{"compound": "4H-silicon carbide", "system": "(Cl_C + V_C) complex, 4H polytype, charge +2, spin 1/2, on the quasi-cubic site of C and the quasi-cubic site of C, about C1 symmetry, nucleus: C with 4 Si at 1.87 to 1.89 Å, 1.87 Å from the atom with the most spin, mean of 2 alike", "method": "HSE06", "A_iso(¹³C) [MHz]": 27.1, "¹³C anisotropic hyperfine parameter b (A∥ = a + 2b) [MHz]": 5.18, "Voronoi spin population of the atom [electrons]": 0.054, "atomic s spin population ρs (PAW sphere) [electrons]": 0.004, "p contribution to the site's PAW-sphere spin magnetisation [electrons]": 0.026}